{"compound": "a-SiO2 (4.1 OH/nm²)", "system": "band of the antisymmetric C-H stretch of CH3 bonded to N (4 modes per cell) at the reacting site after the step O-H* + O-Hf(NEtMe)3* → (O)2Hf(NEtMe)2* + HNEtMe (earlier: Hf(NEtMe)4 binds at O-H and loses NEtMe as HNEtMe), cell area 1.5 nm²", "method": "DFT-PBEsol", "remark": "such values missed their lab check in r2SCAN+rVV10; one small patch, and a learned potential made the glass; the product may have lower forms", "harmonic vibrational frequency (intensity-weighted average) [cm⁻¹]": 2944}